SnSi4C5 (I-4m2), +1.5% biaxial strain in the (100) plane, other dimensions held
functional: GFN1-xTB (tight binding)
hole effective mass (harmonic mean over directions): 0.797 m_0
total energy per atom referenced to zero strain: 7.623 meV atom⁻¹
mean in-plane stress (negative in compression): 6.791 GPa

Bi3Eu (P4/mmm)
functional: WC
magnetic moment: 0.00 Bohr magnetons per atom